When MgGaB6 in Cmce is calculated with r2SCAN+rVV10, the heat of formation is -0.02 eV/atom.
When NbVO5 in Cc is calculated with r2SCAN+U, the magnetic moment per atom is 0.00 μB per atom.
When CaHfNi2Sb2 in I-42d is calculated with r²SCAN, the crystal density is 8.06 g/cm³, the decomposition energy (negative if stable) is -4 meV/atom and the cohesion energy is 4.58 eV/atom.
We ran r2SCAN+rVV10 on BiGe2O6 in P-31m and found that its crystal density is 7.37 g/cm³, its decomposition energy (negative if stable) is 31 meV/atom, its cohesion energy is 4.68 eV/atom and its electronic DOS g(EF) is 0.22 per eV per atom.
When the (0 1 0) face of K3TaNb2O6(BO3)2 in Cm is calculated with r²SCAN, the γ_surf is 1.03 J m-2.
We ran r²SCAN on the (1 1 0) face of Ta2MoO6 in P42/mnm and found that its γ_surf is 1.35 J m-2.
We ran G0W0@r2SCAN on chalcopyrite copper iron disulfide (start: r²SCAN) and found that its G0W0 quasiparticle band gap (r2SCAN starting point) is 0.87 eV, its G0W0/r2SCAN lowest spin-allowed direct bandgap is 1.06 eV, its energy separation between spin-up and spin-down conduction band edges from one-shot GW on r2SCAN is 0.00 eV and its energy separation between the spin-up and spin-down valence band maxima in single-shot GW starting from r2SCAN is 0.00 eV. In the lab, CuFeS2 (I-42d) shows a band gap of 0.53 eV (chalcopyrite).
When BiGaO3 in R3c is calculated with PBEsol, the compression modulus is 122 GPa.
When C11b niobium disilicide is calculated with r²SCAN, the crystal density is 5.64 g/cm³ and the electronic DOS g(EF) is 0.284 per eV per atom. When NbSi2 (P6222) is measured, the density is 5.7 g/cm³ (X-ray).
When Ho8Bi3O8Te in P-3m1 is calculated with r2SCAN, for the best-conducting or the mean polarisation (remark: above a zero of ε1 at 1.28 eV that is too damped to count), the lowest plasmon resonance energy (max-conductivity or avg. polarization) is 14.72 eV.
When Mo4Ge3Si in R3 (spin-orbit: if heavy) is calculated with isotropic Eliashberg theory in r2SCAN, the isotropic Migdal–Eliashberg critical temperature is 9.8 K.
When FeAlGe in I4mm is calculated with r²SCAN, the crystal density is 6.57 g/cm³, the decomposition energy (negative if stable) is 122 meV/atom, the cohesion energy is 4.09 eV/atom and the electronic DOS g(EF) is 0.23 per eV per atom.
When PbSn2S5 in Pnma is calculated with r2SCAN+rVV10 (remark: or more), the largest principal value of the conduction-band effective mass tensor is 50 m_0.
When Ge2TeSe in R-3m is calculated with HSE06, the theoretical bandgap energy is 0.53 eV.
We ran the Boltzmann equation for a metal (on r2SCAN's electron-phonon coupling, with PBEsol's spin-orbit correction) on CsAu3In6 in R-3m (spin-orbit: if heavy) and found that its ρph(300 K) from r2SCAN with any SOC correction is 23.93 μΩ cm, its phonon-limited electrical resistivity at 300 K in the lowest-resistivity direction is 16.38 μΩ cm, its ratio of the resistivity along the least conductive direction to that along the most conductive is 18.96, its r2SCAN electron mean free path at 300 K, including any spin-orbit correction is 10.1 nm, its Drude relaxation time at 300 K (r2SCAN, with any spin-orbit correction) is 12.0 fs and its r2SCAN resistivity of a square wire of width 8 nm at 300 K, including any spin-orbit correction is 30.2 μΩ cm.
We ran r2SCAN+U on Ba2NiTeO6 in C2/m and found that its heat of formation is -2.20 eV/atom.
When Sr2AlRhO6 in Fm-3m (wavelength: 555, thickness: 200) is calculated with PBEsol, the smallest eigenvalue of the plasma frequency tensor is 1.17 eV, the ratio of the second-largest to the largest principal plasma energy is 1, the transparency bandwidth above the lowest plasmon energy is 0.23 eV, the reflectance at 555 nm is 11 %, the localized surface plasmon resonance quality factor −ε1/ε2 at 555 nm is 0.00 and the L* is 39.
We ran r²SCAN on Ag3GaAl4 in R-3m and found that its cell volume per atom is 16.5 Å³/atom.
When Nb12CdSb3 in Fm-3 is calculated with r²SCAN, the magnetic moment per atom is 0.00 μB per atom.
When Hf2MoO6 in P-1 is calculated with r2SCAN+U, the modulus of rigidity (G) is 115 GPa and the elastic modulus is 297 GPa.
When Ge2SeS in P21/m is calculated with HSE06 with spin-orbit coupling where it matters, at 300 K, the density of states effective mass for electrons mde with the HSE06 hybrid functional is 0.72 m_0.
When Ba2FeScO6 in P63mc is calculated with r2SCAN+U with independent particles and r2SCAN+U's gap, where absorption reaches 1 per μm (remark: by direct transitions alone, 0.29 eV above the indirect gap), the photon energy at α = 1 × 10⁴ cm⁻¹ is 1.66 eV.
We ran r²SCAN on Sc3C4 in P4/mmm and found that its highest Γ-point phonon frequency without LO–TO splitting is 1610 1/cm, its lowest optical phonon frequency is 140 1/cm and its RMS phonon frequency is 532 1/cm.
When ZnGaON in Pmc21 is calculated with r²SCAN, the modulus of rigidity (G) is 66 GPa and the elastic modulus is 175 GPa.